crystal; symmetry; system; functional; result
SnSiAs2; I-42d; -; PET-MAD-S 1.6 (machine-learned potential); V/N 24.4 Å^3/atom
ordered HgGaS1.5Se0.5; R3m; -; N12-SX; calculated bandgap energy 0.50 eV
Ag5Al4; Immm; +1.2% biaxial strain in the (010) plane; r2SCAN; "unit-cell parameter a 3.926 Å; cell parameter along the b axis 8.558 Å; lattice constant c 8.833 Å; crystallographic density Dx 7.242 g/cm³; mean nearest-neighbour (NN) spacing 2.802 Å; shortest Al–X distance (X in the first shell) 2.801 Å"
epsilon-InSe; -; under uniaxial strain of +2.4% in the [11-20] direction; rev-vdW-DF2; V/N 30.1 Å^3/atom
Mn2GeIn; P4/mmm; -; LDA; "magnetocrystalline anisotropy energy per unit volume (positive values favor an easy axis) 0.721 MJ/m³; orbital moment of the most magnetic element 0.035 μB; isotropic Poisson ratio (VRH) 0.294; polycrystalline longitudinal sound velocity 5.196 km/s; shear sound speed (polycrystalline) 2.808 km/s; Debye temperature from elastic wave velocities 390.9 K"
LaAu5; F-43m; -; vdW-DF-C09; E_f -0.45 eV per atom
Sr2Ca4SeTe5; C2/m; under uniaxial strain of -1% in the [010] direction; PET-OMat-S (machine-learned potential); "energy relative to the unstrained structure 0.526 meV/atom; axial stress under uniaxial loading (tensile positive) -0.519 GPa"
Ag8CuSn3; P3m1; -; r2SCAN; V/N 19.5 Å^3/atom
SmAgPb; P63mc; -; PBEsol; magnetization M 1.91 μ_B/atom
NiOF3; C2/m; -; HISS; calculated bandgap energy 0.67 eV
MgVF6; C2/m; +2% biaxial strain in the (100) plane, other dimensions held; HISS; largest local spin magnetic moment μ_spin 0.833 μB
ScPt5Sb; P4/mmm; -; HSE06; V/N 17.2 Å^3/atom